First-principles data

Task: estimate the r2SCAN meta-GGA result for a random substitutional alloy of Zn(Al0.375Ga0.625)2O4 (No. 227).
Answer: volume 10.0 Å³/atom

Task: estimate the r2SCAN meta-GGA result for a random substitutional alloy of SrZr0.125Hf0.875O3 (No. 62).
Answer: volume 13.7 Å³/atom

Q: What does r2SCAN meta-GGA give for HfAl4C4 (No. 164)?
A: The volume is 11.7 Å³/atom.

Task: estimate the r²SCAN+rVV10 result for a random substitutional alloy of InAlAs (In content 11.1%) (No. 216).
Answer: volume 23.2 Å³/atom